diffusion of Zn along the fcc Rh Σ5 (210)[001] symmetric tilt GB | DFT (PBEsol) (remark: the same calculation in r2SCAN missed its lab check) | energy penalty for substitutional occupancy by Zn relative to its most stable state there 0.00 eV | energy of the Zn_Rh–v_Rh pair above the most favourable Zn configuration there 1.17 eV | relative energy of the Zn interstitial or interstitialcy, referenced to the most stable Zn state there 0.57 eV
hydroxylated α-cristobalite SiO$_{2}$(101) (single silanols, 4.9 OH/nm²), band of the Si-O stretch of OH bonded to Si (mixed with the motion of the slab's own bonds; the higher in wavenumber of 2 such; 2 modes per cell) at the reacting site after the step O-H* + HfCl4 → O-HfCl3* + HCl, 1.6 nm² cell | r²SCAN+rVV10 (remark: such values missed their lab check in r2SCAN+rVV10; the product may have lower forms) | lowest harmonic frequency in the band 967 cm-1 | harmonic wavenumber of the highest mode in the band 988 cm-1 | ω$_{harm}$ for an E-field along the surface normal 973 cm-1 | harmonic vibrational frequency (E ∥ surface) 984 cm-1
vapor-phase conversion of MoO$_{2}$Cl$_{2}$ and BBr$_{3}$ into MoO$_{2}$BrCl and BBr$_{2}$Cl by exchange of ligands | r²SCAN-D4//ωB97X-D3(BJ) (remark: not checked against measurements) | TS enthalpy at 298 K relative to separated reactants (singlet pathway, step 2 of 2) 24.9 kJ/mol
the reaction HCOOH* → COOH* + H* on Ru(0001) precovered with 4.9 C2H5 per nm², 1.02 nm² cell | rev-vdW-DF2 (remark: this method missed its lab check on clean surfaces' barriers; the layer has a lower arrangement that the search missed; the search may have missed a lower arrangement of the layer; the barrier may be far too high, as the top wasn't joined to the reactant; any barrier to entering the layer is left out; no saddle, as the path falls straight to the products) | apparent activation energy along the proposed path, relative to the reactant in the gas phase -0.42 eV
HfO2 (Pca21), Sr on Hf's site, net spin 1 μB at charge -1 and 0 μB at charge -2 | DFT (r2SCAN) (remark: one charge is never the lowest (negative U); such barriers missed their lab check, and real ones can be far lower) | classical electron-capture energy barrier from the crossing of the configuration-coordinate curves, initial charge -1 1.35 eV
4H-carborundum, fluorine–titanium defect pair (F$_\text{C}$–Ti$_\text{Si}$), 4H polytype, charge -1, on the C site with 4 Si at 1.89 Å and the Si site with 4 C at 1.89 to 1.90 Å, atom: Si with 1 F at 1.60 Å and 3 C at 1.83 to 1.84 Å, 1.6 Å from the defect | r²SCAN ΔSCF (remark: such values missed their lab check; the frozen core may make Si's shifts 10 to 20% too large) | Si 2p core-level shift relative to the same site in the perfect crystal 0.52 eV | Si 2p BE shift referenced to the mean over Si sites in the pristine host 0.50 eV | initial-state contribution to the Si 2p core-level shift relative to the same site in the perfect crystal 0.35 eV | final-state contribution to the Si 2p core-level shift relative to the same site in the perfect crystal 0.17 eV
gaseous Cr(CO)4(NCMe), name: (acetonitrile)tetracarbonylchromium | binary-encounter-Bethe (BEB) theory on G0W0 levels//ωB97X-D3(BJ) (remark: not checked against measurements) | electron-impact ionisation rate coefficient for Maxwellian electrons at kT = 2 eV 1.3e-15 m³/s | electron-impact ionisation rate coefficient for Maxwellian electrons at kT = 3 eV 6.5e-15 m³/s | electron-impact ionisation rate coefficient for Maxwellian electrons at kT = 5 eV 3.3e-14 m³/s | electron-impact ionisation rate coefficient for Maxwellian electrons at kT = 10 eV 1.6e-13 m³/s
initially clean Cu(111) with 6.1 O atoms added per nm², recoil ejection of O from the surface, kick along the outward normal to the O atom, which has 3 O-Cu bonds to the surface and is outermost, 0.66 nm² cell at 0 K | r²SCAN molecular dynamics (remark: this method missed its lab check on differences between elements' cohesive energies) | minimum recoil energy for ejection 4.67 eV | ratio of the recoil energy threshold to the removal energy with atoms held fixed 1.04
Ru substituting for Si at the coincidence interface of Si-terminated CoSi2(111) with two sheets of graphene, one solute atom per 1.10 nm², matched at 3:7 surface cells, rotated by 10.9°, graphene strained by 0.1% and 0.1% | r²SCAN+rVV10 (remark: not checked against measurements; an idealized interface, with no sites tried inside the graphene) | surface segregation energy of a substitutional solute from bulk CoSi$_{2}$ onto the CoSi$_{2}$ fracture surface (< 0 when bound) -0.70 eV
Zr₁ on bare anatase TiO$_{2}$(101) | transition-state theory on rev-vdW-DF2 with r²SCAN+rVV10's prefactor (remark: the same calculation in r2SCAN+rVV10 missed its lab check on barriers; the adatom is metastable, as it's lower once it enters or rearranges the surface) | hopping rate per path in the easiest direction at 25 °C 1.7e-17 s⁻¹ | hopping rate per path in the easiest direction at 100 °C 1.4e-11 s⁻¹ | hopping rate per path in the easiest direction at 250 °C 7.7e-05 s⁻¹ | hopping rate per path in the easiest direction at 400 °C 0.43 s⁻¹
TiN(111), with a full layer of NH in the places of the next N, C atom (bonded to 3 H and C; one of 2 alike) of intact adsorbed AlMe2(OiPr), coverage 1.08 per nm² | RPBE ΔSCF on r²SCAN+rVV10 geometries (remark: its lab check passed, but had no case like this; an idealized termination; the hole is probably overscreened in this small cell) | C 1s core-level binding energy (CLBE, Fermi-level reference, aligned to one measured peak) 285.53 eV
Si(100)-(2×1), with one Cl on each dimer atom, etch step (*Si)2(*SiCl)SnCl + Cl2(g) → (*Si)2SnCl2 + *SiCl2 (Cl2 breaking the Sn-Si dimer bond; Sn in place of the reacting Si atom), 1.18 nm² cell | r²SCAN+rVV10 (remark: not checked against measurements) | E$_{ads}$ = E(surface + reactant) − E(surface) − E(reactant) -0.25 eV | E(product) − E(separated reactants) at the best site found -2.03 eV
bare Mo(110), band of the rock of CH3 bonded to N (mixed with the antisymmetric N-C stretch of CH3 bonded to N; the 4th highest in wavenumber of 4 such; one mode per cell) at the reacting site after the step SiMe3(NMe2) → SiMe3* + NMe2*, 1.1 nm² cell | DFT (PBEsol) (remark: not checked against measurements; the product may have lower forms) | IR intensity per cell with the field normal to the surface 0.0 km/mol
diamond (carbon), selenium at a substitutional site (Se$_\text{C}$), charge -1, spin 1/2, about Cs symmetry, nucleus: Se with 4 C at 1.84 to 1.87 Å, part of the defect and with the most spin | hybrid DFT (HSE06) (remark: this charge is never the stable one; probably depends on the cell's size; the isotropic part lacks core polarization; in a test radical the isotropic part was over 25% off the all-electron value) | A$_{iso}$(⁷⁷Se) 10.8 MHz | ⁷⁷Se anisotropic HFCC A$_{dip}$ (A∥ = A$_{iso}$ + 2A_dip) 131 MHz
amorphous In-Ga oxide (In:Ga = 1:5), Ga atom (bonded to 4 O; 2.85 Å from the defect) at interstitial H (charge -1; as H on metal; nearest metals Ga at 1.5 Å, Ga at 2.7 Å, Ga at 2.8 Å, Ga at 2.9 Å and Ga at 3.1 Å) | DFT (r2SCAN) (remark: such values missed their lab check; a learned potential made the glass; usually not the lowest form at this charge) | NQCC C_Q for Ga-71 22.4 MHz | quadrupolar asymmetry parameter η$_{Q}$ 0.62
single Re atom on suspended single-layer 1T-TiS$_{2}$ with one V_S in the top face | r²SCAN+rVV10 (remark: this method missed its lab check) | E$_{sheet}$ + E$_{free}$ atom − E$_{sheet}$+atom at the most stable site 5.45 eV | energy of the transition state for crossing the sheet, with the free atom as zero -3.80 eV | adsorption energy at the most stable site relative to bulk Re, negative if more stable than the bulk 2.51 eV | relative energy of the pass-through transition state (zero: Re atom in its bulk) 4.17 eV | energy of the lowest-energy site referenced to the adatom on the pristine sheet -0.59 eV | relative energy of the pass-through transition state (zero: adatom on pristine sheet) 1.07 eV